Task: estimate the r2SCAN meta-GGA result for the polar Pca2₁ phase of Hf$_{0.5}$Zr$_{0.5}$O$_2$ with 6.25 cat.% Si (in-plane lattice fixed to the polar phase's (001) plane at +1% biaxial strain, most stable orientation of this phase, one Hf$_{15}$Zr$_{15}$Si$_2$O$_{64}$ special quasirandom structure) (remark: not checked against measurements).
Answer: energy relative to the monoclinic film 50.6 meV per formula unit